Relaxed structures from a DFT study of Mg on Si's site at the C core of the basal 90° Shockley partial in SiC (P63mc)

They can include metastable forms and reference structures, such as a clean host or a free molecule. Learned potentials proposed many of the starting structures, and made any amorphous part.

The defect in the dipole's cell (C448MgSi447, charge -1, net moment 1 μB), relaxed in r2SCAN:
896
Lattice="19.5527 -20.1928 -1.5565 17.7566 20.1928 1.5522 0 0 12.3107" pbc="T T T"
C 8.897 -5.512 -0.07
C 17.578 -17.965 -0.013
Si 19.369 -17.341 -0.007
C 19.453 -15.448 -0.009
Si 15.938 -14.796 -0.01
Si 21.243 -14.821 -0.009
C 15.97 -12.907 -0.011
C 21.283 -12.918 -0.011
Si 14.206 -12.278 -0.012
Si 19.512 -12.287 -0.011
Si 24.851 -12.3 -0.017
C 14.206 -10.407 -0.014
C 19.521 -10.395 -0.011
C 24.863 -10.389 -0.012
Si 12.43 -9.795 -0.016
Si 17.743 -9.766 -0.012
Si 23.083 -9.751 -0.011
Si 28.433 -9.755 -0.014
C 12.415 -7.925 -0.023
C 17.722 -7.875 -0.012
C 23.076 -7.84 -0.009
C 28.443 -7.825 -0.008
Si 8.887 -7.356 -0.038
Si 14.175 -7.291 -0.015
Si 19.49 -7.24 -0.01
Si 24.858 -7.194 -0.008
Si 30.236 -7.203 -0.016
C 14.139 -5.422 -0.014
C 19.439 -5.351 -0.009
C 24.83 -5.282 -0.003
C 30.263 -5.285 -0.02
Si 10.657 -4.895 -0.03
Si 5.417 -4.812 -0.024
Si 15.878 -4.753 -0.01
Si 21.202 -4.705 -0.01
Si 32.084 -4.688 -0.011
Si 26.62 -4.615 0.032
C 10.69 -3.077 -0.03
C 5.499 -2.925 -0.02
C 15.784 -2.864 -0.003
C 21.089 -2.81 -0.012
C 32.166 -2.782 -0.016
Si 13.994 -2.265 0
Si 3.801 -2.236 0.011
Si 19.267 -2.198 -0.007
Si 24.642 -2.114 0.012
Si 30.377 -2.107 -0.028
C 13.791 -0.378 0.02
C 19.058 -0.314 -0.004
C 36.013 -0.303 -0.004
C 26.565 -2.681 0.092
C 4.068 -0.342 0.074
Si 11.961 0.187 0.076
Si 5.946 0.258 0.112
Si 27.169 0.537 0.371
Mg 9.279 0.239 1.01
C 8.111 -3.007 1.336
Si 8.049 -4.862 1.445
Si 25.078 0.535 1.404
C 20.229 -17.978 1.535
Si 22.038 -17.358 1.54
C 22.117 -15.461 1.532
C 16.805 -15.433 1.528
Si 18.584 -14.808 1.529
Si 23.918 -14.843 1.527
C 13.325 -12.886 1.528
C 18.623 -12.913 1.528
C 23.952 -12.93 1.525
Si 16.857 -12.283 1.527
Si 22.178 -12.291 1.528
C 11.55 -10.416 1.525
C 16.861 -10.401 1.526
C 22.19 -10.39 1.528
C 27.539 -10.398 1.525
Si 9.773 -9.81 1.522
Si 15.085 -9.78 1.526
Si 20.408 -9.76 1.528
Si 25.76 -9.747 1.527
C 9.767 -7.949 1.509
C 15.066 -7.901 1.524
C 20.392 -7.861 1.529
C 25.763 -7.825 1.53
Si 11.533 -7.331 1.523
Si 16.825 -7.259 1.527
Si 22.167 -7.223 1.529
Si 27.55 -7.183 1.535
C 11.516 -5.477 1.525
C 6.27 -5.449 1.512
C 16.777 -5.376 1.53
C 22.12 -5.328 1.531
C 27.558 -5.264 1.547
Si 13.253 -4.801 1.525
Si 18.528 -4.727 1.53
Si 23.893 -4.673 1.533
Si 29.387 -4.654 1.533
C 2.895 -2.868 1.541
C 13.191 -2.93 1.538
C 18.417 -2.835 1.533
C 23.777 -2.779 1.535
C 29.456 -2.757 1.534
Si 6.406 -2.361 1.512
Si 11.418 -2.33 1.518
Si 16.612 -2.22 1.539
Si 21.939 -2.174 1.532
Si 33.12 -2.173 1.528
C 21.693 -0.292 1.529
C 33.362 -0.281 1.501
Si 19.892 0.327 1.539
Si 35.163 0.337 1.525
Si 29.927 0.394 1.524
C 14.371 2.169 1.549
C 19.722 2.22 1.541
C 8.88 2.271 1.467
Si 10.684 2.753 1.53
Si 16.14 2.815 1.544
Si 21.464 2.864 1.539
Si 31.857 2.893 1.544
C 5.244 4.708 1.54
C 10.683 4.677 1.536
C 16.061 4.708 1.542
C 21.393 4.749 1.544
C 31.92 4.778 1.543
Si 7.053 5.328 1.515
Si 12.457 5.315 1.541
Si 17.83 5.351 1.542
Si 28.424 5.456 1.548
C 7.073 7.249 1.53
C 12.443 7.232 1.542
C 17.795 7.249 1.543
C 23.117 7.281 1.546
C 28.425 7.319 1.542
Si 10.653 7.858 1.539
Si 16.008 7.866 1.543
Si 21.339 7.886 1.544
Si 26.65 7.913 1.547
C 10.658 9.779 1.543
C 16.006 9.763 1.544
C 21.328 9.764 1.543
C 26.644 9.772 1.537
Si 14.229 10.402 1.544
Si 19.558 10.396 1.543
Si 24.868 10.382 1.539
C 24.868 12.247 1.533
C 14.253 12.31 1.547
C 19.574 12.287 1.544
Si 16.042 12.929 1.547
Si 21.35 12.899 1.541
C 16.099 14.824 1.549
C 21.394 14.781 1.542
Si 17.896 15.45 1.549
Si 27.662 -2.092 1.608
C 11.216 -0.519 1.585
C 1.349 -0.315 1.551
C 16.395 -0.335 1.556
Si 3.159 0.309 1.568
Si 14.561 0.272 1.579
C 3.348 2.2 1.554
C 30.082 2.287 1.558
C 24.909 2.386 1.551
Si 5.177 2.806 1.551
Si 26.661 2.99 1.602
C 26.663 4.845 1.573
Si 23.143 5.403 1.55
C 18.009 17.347 1.556
Si 16.26 17.995 1.553
C 28.156 -0.239 1.737
C 6.795 -0.519 1.782
C 8.149 -0.585 2.644
Si 8.83 -2.364 2.903
Si 8.885 -7.339 3.041
C 8.882 -5.482 3.015
Si 10.626 -4.84 3.046
Si 24.683 -2.118 3.044
C 24.41 -0.236 3
C 30.821 -0.248 3.015
Si 22.553 0.36 3.048
Si 7.931 2.776 2.977
C 17.573 -17.964 3.067
Si 19.366 -17.34 3.071
C 19.451 -15.447 3.069
Si 15.949 -14.783 3.068
Si 21.24 -14.82 3.069
C 15.977 -12.9 3.067
C 21.281 -12.917 3.067
Si 14.208 -12.28 3.068
Si 19.511 -12.287 3.067
Si 24.852 -12.3 3.063
C 14.208 -10.409 3.066
C 19.52 -10.395 3.067
C 24.864 -10.389 3.066
Si 12.433 -9.799 3.063
Si 17.742 -9.768 3.066
Si 23.083 -9.751 3.067
Si 28.433 -9.754 3.067
C 12.421 -7.934 3.058
C 17.722 -7.877 3.067
C 23.077 -7.84 3.068
C 28.443 -7.824 3.075
Si 14.176 -7.29 3.062
Si 19.489 -7.241 3.068
Si 24.859 -7.195 3.069
Si 30.237 -7.203 3.077
C 14.14 -5.419 3.064
C 19.437 -5.353 3.07
C 24.833 -5.285 3.069
C 30.265 -5.286 3.085
Si 5.422 -4.811 3.061
Si 15.877 -4.75 3.069
Si 21.2 -4.707 3.069
Si 32.091 -4.696 3.075
Si 26.623 -4.618 3.076
C 10.588 -2.96 3.055
C 5.513 -2.929 3.064
C 15.778 -2.859 3.077
C 21.083 -2.815 3.07
C 32.185 -2.801 3.079
C 26.573 -2.686 3.079
Si 13.982 -2.253 3.078
Si 3.799 -2.243 3.077
Si 19.264 -2.199 3.072
Si 30.415 -2.111 3.07
C 13.71 -0.372 3.141
C 3.982 -0.343 3.108
C 19.048 -0.316 3.071
C 36.002 -0.301 3.075
Si 11.794 0.19 3.145
Si 0.506 0.323 3.093
Si 17.244 0.308 3.083
Si 32.565 0.36 3.053
C 11.639 2.107 3.081
C 6.057 2.153 3.079
C 17.065 2.202 3.08
C 22.352 2.247 3.08
C 32.71 2.254 3.077
C 27.526 2.376 3.148
Si 13.43 2.769 3.085
Si 18.818 2.841 3.077
Si 24.068 2.929 3.1
Si 34.485 2.87 3.077
Si 29.276 2.998 3.093
C 7.933 4.693 3.055
C 13.368 4.676 3.081
C 18.737 4.729 3.08
C 24.028 4.8 3.1
C 29.299 4.849 3.083
Si 9.75 5.291 3.068
Si 15.147 5.329 3.082
Si 20.495 5.372 3.082
Si 25.78 5.444 3.107
Si 31.069 5.434 3.082
C 9.755 7.223 3.079
C 15.119 7.236 3.082
C 20.461 7.261 3.082
C 25.768 7.309 3.09
Si 7.975 7.873 3.075
Si 13.33 7.86 3.082
Si 18.68 7.877 3.081
Si 23.992 7.903 3.085
Si 29.31 7.916 3.081
C 13.332 9.77 3.084
C 18.672 9.765 3.082
C 23.983 9.768 3.079
Si 11.553 10.422 3.083
Si 16.898 10.398 3.082
Si 22.213 10.392 3.08
C 11.57 12.347 3.086
C 16.921 12.298 3.085
C 22.222 12.273 3.079
Si 18.703 12.919 3.084
Si 23.998 12.874 3.071
Si 13.368 12.952 3.085
C 18.758 14.809 3.086
C 13.414 14.853 3.086
Si 20.546 15.43 3.084
Si 15.225 15.468 3.087
C 15.331 17.366 3.089
Si 18.918 17.981 3.095
Si 5.774 0.268 3.161
Si 27.875 0.564 3.443
Si 8.323 0.252 4.343
C 8.064 -3.013 4.499
Si 29.97 0.539 4.473
C 8.777 2.109 4.517
C 20.228 -17.977 4.61
Si 22.034 -17.356 4.615
C 22.115 -15.46 4.608
C 16.803 -15.436 4.607
Si 18.583 -14.81 4.608
Si 23.915 -14.842 4.603
C 13.322 -12.893 4.606
C 18.622 -12.913 4.607
C 23.95 -12.93 4.601
Si 16.856 -12.283 4.607
Si 22.177 -12.291 4.605
C 11.55 -10.415 4.602
C 16.86 -10.4 4.606
C 22.19 -10.39 4.606
C 27.539 -10.399 4.603
Si 9.773 -9.81 4.597
Si 15.085 -9.778 4.604
Si 20.409 -9.759 4.606
Si 25.761 -9.747 4.605
C 9.767 -7.948 4.581
C 15.066 -7.897 4.603
C 20.394 -7.859 4.606
C 25.762 -7.824 4.609
Si 11.532 -7.327 4.588
Si 16.825 -7.258 4.605
Si 22.17 -7.22 4.607
Si 27.546 -7.174 4.614
C 6.261 -5.462 4.594
C 11.513 -5.468 4.581
C 16.776 -5.375 4.607
C 22.128 -5.323 4.608
C 27.536 -5.239 4.626
Si 8.028 -4.869 4.556
Si 13.252 -4.802 4.599
Si 18.528 -4.727 4.608
Si 23.904 -4.666 4.607
Si 29.341 -4.602 4.61
C 2.898 -2.862 4.617
C 13.188 -2.925 4.609
C 18.416 -2.835 4.612
C 23.812 -2.764 4.598
C 29.339 -2.628 4.606
Si 11.418 -2.37 4.618
Si 6.387 -2.292 4.611
Si 16.613 -2.218 4.614
Si 21.951 -2.172 4.601
Si 33.131 -2.174 4.609
C 1.361 -0.315 4.639
C 16.411 -0.333 4.623
C 21.695 -0.292 4.578
C 33.362 -0.282 4.607
Si 14.594 0.282 4.634
Si 19.892 0.327 4.599
Si 35.161 0.337 4.618
Si 25.118 0.387 4.599
C 3.361 2.194 4.639
C 14.391 2.177 4.62
C 19.717 2.22 4.615
C 24.956 2.285 4.632
C 30.14 2.389 4.622
Si 10.674 2.68 4.596
Si 5.196 2.795 4.636
Si 16.152 2.82 4.618
Si 21.458 2.865 4.616
Si 31.891 2.935 4.618
C 10.648 4.623 4.612
C 5.249 4.702 4.624
C 16.067 4.712 4.619
C 21.39 4.75 4.62
C 26.661 4.832 4.649
C 31.94 4.806 4.619
Si 7.056 5.322 4.601
Si 12.445 5.293 4.616
Si 17.834 5.354 4.619
Si 23.137 5.416 4.626
Si 28.424 5.446 4.631
C 7.073 7.245 4.615
C 12.433 7.218 4.619
C 17.797 7.251 4.62
C 23.113 7.289 4.623
C 28.425 7.313 4.623
Si 10.65 7.859 4.617
Si 16.01 7.868 4.62
Si 21.337 7.89 4.621
Si 26.65 7.913 4.626
C 10.658 9.78 4.621
C 16.007 9.765 4.621
C 21.328 9.767 4.619
C 26.643 9.771 4.615
Si 14.229 10.405 4.622
Si 19.558 10.397 4.62
Si 24.869 10.385 4.616
C 14.253 12.313 4.624
C 19.574 12.288 4.621
C 24.869 12.253 4.61
Si 16.043 12.931 4.623
Si 21.351 12.901 4.619
C 16.099 14.826 4.625
C 21.397 14.783 4.619
Si 17.896 15.452 4.626
C 18.008 17.351 4.632
Si 16.257 17.995 4.63
Si 27.381 -2.063 4.674
C 6.571 -0.39 4.715
Si 3.18 0.303 4.668
Si 26.667 2.972 4.675
C 11.022 -0.54 4.823
C 26.894 -0.232 4.799
C 9.484 -0.551 5.513
Si 8.978 -2.385 5.974
C 17.578 -17.965 6.143
Si 19.369 -17.342 6.149
C 19.452 -15.448 6.147
Si 15.938 -14.797 6.145
Si 21.241 -14.821 6.147
C 15.97 -12.907 6.144
C 21.281 -12.918 6.145
Si 14.205 -12.278 6.143
Si 19.511 -12.287 6.145
Si 24.851 -12.303 6.139
C 14.205 -10.407 6.142
C 19.521 -10.395 6.144
C 24.865 -10.391 6.143
Si 12.43 -9.794 6.14
Si 17.743 -9.766 6.144
Si 23.084 -9.752 6.144
Si 28.434 -9.754 6.142
C 12.415 -7.923 6.134
C 17.723 -7.875 6.143
C 23.077 -7.841 6.146
C 28.444 -7.824 6.148
Si 8.886 -7.353 6.119
Si 14.173 -7.286 6.141
Si 19.491 -7.24 6.145
Si 24.859 -7.194 6.148
Si 30.237 -7.202 6.14
C 8.893 -5.507 6.092
C 14.135 -5.411 6.143
C 19.44 -5.351 6.146
C 30.263 -5.285 6.135
Si 10.648 -4.889 6.132
Si 5.414 -4.811 6.132
Si 15.877 -4.75 6.146
Si 21.203 -4.705 6.146
Si 32.084 -4.688 6.144
C 10.657 -3.06 6.141
C 5.491 -2.928 6.132
C 21.09 -2.81 6.143
C 32.166 -2.782 6.139
Si 19.269 -2.198 6.147
Si 30.377 -2.107 6.127
C 24.234 -0.26 6.103
C 30.644 -0.216 6.08
Si 22.489 0.351 6.128
Si 32.498 0.371 6.125
C 11.684 2.12 6.141
Si 7.947 2.739 6.104
C 7.949 4.662 6.135
Si 9.756 5.286 6.148
C 24.831 -5.282 6.152
Si 26.62 -4.615 6.187
C 15.778 -2.86 6.153
C 26.565 -2.681 6.247
Si 13.99 -2.257 6.153
Si 3.794 -2.236 6.166
Si 24.642 -2.114 6.167
C 13.787 -0.37 6.177
C 4.039 -0.342 6.23
C 19.061 -0.313 6.15
C 36.013 -0.303 6.15
Si 11.986 0.223 6.211
Si 0.502 0.323 6.168
Si 17.244 0.31 6.162
C 6.088 2.152 6.192
C 17.065 2.203 6.16
C 22.343 2.246 6.151
C 32.698 2.256 6.156
C 27.513 2.353 6.227
Si 13.459 2.789 6.151
Si 18.82 2.84 6.157
Si 24.062 2.933 6.154
Si 29.267 2.946 6.176
Si 34.481 2.867 6.159
C 13.377 4.687 6.156
C 18.738 4.728 6.159
C 24.025 4.802 6.158
C 29.292 4.817 6.168
Si 15.154 5.335 6.156
Si 20.497 5.372 6.16
Si 25.78 5.441 6.18
Si 31.062 5.423 6.16
C 9.756 7.218 6.155
C 15.121 7.24 6.158
C 20.461 7.261 6.16
C 25.768 7.307 6.166
Si 7.976 7.874 6.152
Si 13.331 7.858 6.156
Si 18.68 7.877 6.159
Si 23.992 7.903 6.162
Si 29.309 7.917 6.159
C 13.333 9.767 6.159
C 18.672 9.765 6.159
C 23.983 9.769 6.156
Si 11.556 10.417 6.16
Si 16.898 10.398 6.16
Si 22.211 10.391 6.158
C 11.576 12.336 6.164
C 16.921 12.298 6.162
C 22.219 12.27 6.157
Si 13.371 12.949 6.165
Si 18.703 12.919 6.161
Si 23.994 12.867 6.151
C 13.42 14.85 6.168
C 18.758 14.81 6.163
Si 20.546 15.433 6.161
Si 15.229 15.466 6.166
C 15.338 17.365 6.169
Si 18.92 17.981 6.173
Si 5.908 0.253 6.294
Si 27.169 0.537 6.527
Si 9.408 0.208 7.345
C 8.079 -3.02 7.524
Si 8.036 -4.868 7.613
Si 25.078 0.535 7.559
C 8.966 2.107 7.574
C 20.228 -17.979 7.691
Si 22.037 -17.359 7.695
C 22.115 -15.462 7.687
C 16.805 -15.434 7.683
Si 18.583 -14.808 7.684
Si 23.916 -14.845 7.681
C 13.325 -12.886 7.683
C 18.622 -12.913 7.683
C 23.95 -12.932 7.679
Si 16.856 -12.283 7.682
Si 22.177 -12.292 7.683
C 11.55 -10.416 7.68
C 16.861 -10.401 7.681
C 22.19 -10.39 7.683
C 27.54 -10.398 7.679
Si 9.773 -9.811 7.677
Si 15.085 -9.78 7.68
Si 20.408 -9.76 7.683
Si 25.761 -9.748 7.682
C 9.768 -7.95 7.663
C 15.067 -7.9 7.677
C 20.393 -7.861 7.684
C 25.763 -7.826 7.686
Si 11.532 -7.328 7.678
Si 16.826 -7.259 7.682
Si 22.168 -7.223 7.685
Si 27.55 -7.183 7.691
C 6.261 -5.456 7.669
C 11.513 -5.47 7.68
C 16.778 -5.375 7.683
C 22.121 -5.329 7.686
C 27.559 -5.264 7.703
Si 13.245 -4.791 7.681
Si 18.529 -4.727 7.684
Si 23.893 -4.673 7.689
Si 29.387 -4.654 7.689
C 2.89 -2.87 7.696
C 13.173 -2.902 7.692
C 18.419 -2.834 7.686
C 23.777 -2.779 7.691
C 29.457 -2.757 7.689
Si 6.377 -2.358 7.676
Si 11.396 -2.315 7.677
Si 16.616 -2.218 7.691
Si 21.94 -2.174 7.687
Si 33.121 -2.173 7.683
C 11.157 -0.425 7.737
C 1.342 -0.316 7.71
C 16.401 -0.333 7.706
C 21.694 -0.292 7.685
C 33.362 -0.281 7.657
Si 3.149 0.305 7.729
Si 14.579 0.281 7.729
Si 19.893 0.328 7.694
Si 35.164 0.336 7.681
Si 29.927 0.394 7.68
C 3.348 2.198 7.711
C 14.38 2.176 7.703
C 19.722 2.22 7.696
C 30.082 2.287 7.714
C 24.909 2.386 7.706
Si 5.179 2.803 7.708
Si 10.752 2.755 7.675
Si 16.148 2.819 7.7
Si 21.465 2.865 7.694
Si 31.857 2.893 7.7
C 5.243 4.706 7.697
C 10.685 4.663 7.689
C 16.064 4.712 7.698
C 21.393 4.749 7.7
C 26.663 4.845 7.728
C 31.92 4.777 7.699
Si 7.054 5.317 7.671
Si 12.465 5.314 7.696
Si 17.833 5.353 7.697
Si 23.143 5.403 7.706
Si 28.424 5.456 7.703
C 7.074 7.241 7.686
C 12.442 7.228 7.697
C 17.796 7.25 7.698
C 23.117 7.281 7.701
C 28.425 7.319 7.697
Si 10.652 7.856 7.695
Si 16.01 7.868 7.698
Si 21.34 7.887 7.699
Si 26.649 7.914 7.702
C 10.658 9.777 7.699
C 16.007 9.764 7.699
C 21.329 9.765 7.697
C 26.643 9.773 7.692
Si 14.229 10.402 7.7
Si 19.558 10.396 7.698
Si 24.868 10.383 7.694
C 24.868 12.249 7.688
C 14.253 12.31 7.702
C 19.573 12.287 7.699
Si 16.042 12.929 7.702
Si 21.35 12.9 7.696
C 16.099 14.825 7.704
C 21.392 14.781 7.697
Si 17.896 15.45 7.704
C 18.009 17.347 7.71
Si 16.261 17.995 7.707
Si 27.663 -2.092 7.763
Si 26.66 2.99 7.757
C 6.718 -0.516 7.892
C 28.157 -0.239 7.892
C 8.228 -0.508 8.57
Si 8.813 -2.327 9.085
Si 7.942 2.725 9.142
C 17.573 -17.964 9.222
Si 19.365 -17.34 9.227
C 19.45 -15.447 9.224
Si 15.949 -14.783 9.223
Si 21.239 -14.82 9.224
C 15.977 -12.9 9.223
C 21.281 -12.917 9.222
Si 14.208 -12.28 9.223
Si 19.51 -12.287 9.223
Si 24.852 -12.302 9.214
C 14.208 -10.41 9.22
C 19.52 -10.395 9.222
C 24.865 -10.39 9.22
Si 12.433 -9.799 9.217
Si 17.742 -9.768 9.221
Si 23.084 -9.751 9.222
Si 28.433 -9.754 9.221
C 12.422 -7.935 9.21
C 17.722 -7.877 9.221
C 23.077 -7.841 9.223
C 28.443 -7.824 9.23
Si 8.886 -7.345 9.196
Si 14.177 -7.29 9.214
Si 19.49 -7.241 9.223
Si 24.859 -7.195 9.224
Si 30.237 -7.203 9.232
C 8.883 -5.492 9.169
C 14.141 -5.417 9.212
C 19.438 -5.353 9.224
C 24.833 -5.285 9.225
C 30.265 -5.286 9.24
Si 5.414 -4.818 9.218
Si 10.62 -4.833 9.2
Si 15.879 -4.75 9.221
Si 21.201 -4.707 9.224
Si 32.091 -4.696 9.23
Si 26.623 -4.618 9.231
C 5.496 -2.94 9.225
C 10.578 -2.946 9.203
C 15.784 -2.859 9.226
C 21.083 -2.815 9.225
C 32.185 -2.801 9.234
C 26.573 -2.686 9.234
Si 13.993 -2.254 9.233
Si 3.79 -2.246 9.236
Si 19.265 -2.2 9.227
Si 24.683 -2.118 9.199
Si 30.415 -2.111 9.226
C 19.048 -0.316 9.226
C 36.001 -0.302 9.233
C 24.41 -0.236 9.156
C 30.821 -0.249 9.17
Si 17.246 0.308 9.238
Si 22.553 0.36 9.204
Si 32.565 0.36 9.208
C 6.065 2.134 9.229
C 11.662 2.112 9.241
C 17.065 2.203 9.237
C 22.352 2.247 9.236
C 32.71 2.254 9.232
Si 13.445 2.776 9.246
Si 18.818 2.841 9.234
Si 34.484 2.87 9.233
Si 29.276 2.997 9.248
C 7.948 4.653 9.186
C 13.373 4.68 9.237
C 18.737 4.729 9.236
C 29.299 4.849 9.238
Si 9.755 5.28 9.226
Si 15.151 5.332 9.238
Si 20.496 5.372 9.237
Si 31.069 5.434 9.237
C 9.755 7.214 9.233
C 15.12 7.238 9.237
C 20.461 7.261 9.237
C 25.768 7.309 9.245
Si 7.976 7.873 9.226
Si 13.33 7.859 9.239
Si 18.68 7.876 9.237
Si 23.992 7.902 9.24
Si 29.31 7.915 9.237
C 13.332 9.768 9.239
C 18.672 9.764 9.237
C 23.983 9.768 9.233
Si 11.553 10.421 9.238
Si 16.898 10.398 9.238
Si 22.211 10.39 9.235
C 11.57 12.347 9.241
C 16.92 12.297 9.24
C 22.219 12.27 9.234
Si 18.701 12.918 9.239
Si 23.994 12.87 9.227
Si 13.369 12.952 9.24
C 18.756 14.808 9.241
C 13.415 14.853 9.241
Si 20.543 15.428 9.239
Si 15.226 15.467 9.243
C 15.332 17.366 9.244
C 13.726 -0.372 9.278
C 3.974 -0.348 9.271
Si 5.773 0.239 9.306
Si 11.857 0.2 9.325
Si 0.505 0.322 9.252
C 27.525 2.376 9.304
Si 24.068 2.929 9.256
C 24.028 4.8 9.255
Si 25.78 5.443 9.262
Si 18.915 17.98 9.251
Si 27.875 0.564 9.599
Si 8.368 0.201 10.386
C 8.042 -3.048 10.636
Si 29.97 0.539 10.628
C 9.768 -7.952 10.736
Si 11.532 -7.329 10.739
C 6.253 -5.476 10.749
C 11.517 -5.471 10.727
Si 8.019 -4.885 10.703
C 21.694 -0.292 10.734
C 8.787 2.089 10.676
Si 7.057 5.316 10.743
C 20.228 -17.976 10.764
Si 22.036 -17.355 10.768
C 22.116 -15.459 10.761
C 16.803 -15.436 10.762
Si 18.583 -14.809 10.764
Si 23.918 -14.843 10.755
C 13.322 -12.893 10.762
C 18.622 -12.913 10.762
C 23.952 -12.93 10.754
Si 16.857 -12.283 10.762
Si 22.178 -12.291 10.759
C 11.55 -10.416 10.756
C 16.861 -10.401 10.761
C 22.19 -10.39 10.761
C 27.538 -10.4 10.756
Si 9.774 -9.812 10.752
Si 15.085 -9.779 10.758
Si 20.409 -9.759 10.761
Si 25.76 -9.747 10.76
C 15.066 -7.898 10.756
C 20.394 -7.859 10.762
C 25.761 -7.823 10.764
Si 16.825 -7.259 10.759
Si 22.17 -7.22 10.762
Si 27.545 -7.174 10.769
C 16.777 -5.376 10.761
C 22.127 -5.323 10.763
C 27.536 -5.24 10.781
Si 13.26 -4.81 10.753
Si 18.528 -4.727 10.763
Si 23.904 -4.666 10.762
Si 29.341 -4.602 10.765
C 2.896 -2.864 10.778
C 13.213 -2.941 10.757
C 18.417 -2.836 10.766
C 23.811 -2.764 10.754
C 29.339 -2.628 10.761
Si 11.452 -2.378 10.758
Si 6.389 -2.308 10.761
Si 16.615 -2.22 10.769
Si 21.95 -2.172 10.757
Si 33.131 -2.174 10.765
Si 27.381 -2.063 10.829
C 6.621 -0.411 10.846
C 1.362 -0.316 10.8
C 16.411 -0.335 10.775
C 33.362 -0.282 10.763
Si 3.184 0.302 10.825
Si 14.593 0.278 10.794
Si 19.89 0.327 10.756
Si 35.161 0.337 10.774
Si 25.118 0.387 10.755
C 3.363 2.193 10.792
C 14.386 2.174 10.782
C 19.717 2.219 10.771
C 24.956 2.285 10.787
C 30.14 2.389 10.777
Si 10.673 2.671 10.762
Si 5.199 2.788 10.787
Si 16.149 2.819 10.778
Si 21.458 2.864 10.772
Si 31.891 2.935 10.773
Si 26.667 2.972 10.831
C 10.648 4.619 10.769
C 5.25 4.696 10.773
C 16.066 4.711 10.776
C 21.39 4.75 10.776
C 26.661 4.832 10.804
C 31.94 4.806 10.774
Si 12.444 5.29 10.775
Si 17.833 5.353 10.776
Si 23.137 5.415 10.782
Si 28.424 5.445 10.786
C 7.074 7.242 10.757
C 12.433 7.216 10.775
C 17.797 7.25 10.776
C 23.113 7.289 10.779
C 28.425 7.312 10.778
Si 10.65 7.857 10.772
Si 16.01 7.867 10.776
Si 21.337 7.889 10.776
Si 26.65 7.912 10.781
C 10.658 9.778 10.775
C 16.006 9.764 10.777
C 21.326 9.765 10.774
C 26.644 9.77 10.769
Si 14.229 10.404 10.777
Si 19.556 10.396 10.776
Si 24.869 10.382 10.771
C 24.868 12.25 10.765
C 14.253 12.313 10.779
C 19.572 12.286 10.777
Si 16.042 12.93 10.779
Si 21.348 12.898 10.774
C 16.098 14.825 10.781
C 21.39 14.778 10.775
Si 17.896 15.451 10.782
C 18.007 17.35 10.789
Si 16.257 17.995 10.786
C 11.102 -0.558 10.916
C 26.894 -0.232 10.954
C 9.57 -0.705 11.337
Si 9.03 -2.378 12.043
C 30.643 -0.216 12.235
C 24.233 -0.26 12.259
Si 0.502 0.324 12.325
Si 17.238 0.307 12.32
Si 22.488 0.351 12.284
Si 32.498 0.371 12.281
C 11.649 2.102 12.313
C 6.086 2.152 12.343
C 17.063 2.2 12.317
C 22.343 2.246 12.306
C 32.698 2.256 12.311
Si 7.942 2.763 12.278
Si 13.433 2.776 12.315
Si 18.818 2.838 12.314
Si 24.062 2.933 12.31
Si 29.267 2.946 12.331
Si 34.481 2.867 12.315
C 7.938 4.688 12.271
C 13.37 4.68 12.313
C 18.736 4.727 12.315
C 24.025 4.802 12.314
C 29.292 4.817 12.324
Si 9.751 5.288 12.305
Si 15.148 5.33 12.313
Si 20.496 5.371 12.316
Si 25.78 5.441 12.336
Si 31.062 5.423 12.315
C 9.756 7.221 12.309
C 15.119 7.236 12.313
C 20.461 7.261 12.316
C 25.768 7.307 12.322
Si 7.975 7.871 12.303
Si 13.331 7.858 12.312
Si 18.68 7.876 12.315
Si 23.992 7.902 12.317
Si 29.31 7.917 12.314
C 13.333 9.767 12.314
C 18.671 9.764 12.315
C 23.983 9.767 12.311
Si 11.555 10.417 12.315
Si 16.898 10.398 12.316
Si 22.21 10.388 12.313
C 11.576 12.336 12.319
C 16.92 12.298 12.318
C 22.216 12.265 12.312
Si 13.371 12.949 12.32
Si 18.702 12.919 12.317
Si 23.99 12.859 12.306
C 13.42 14.849 12.323
C 18.757 14.809 12.319
Si 20.545 15.431 12.318
Si 15.228 15.466 12.322
C 15.338 17.365 12.325
Si 18.919 17.981 12.331
C 27.513 2.353 12.382
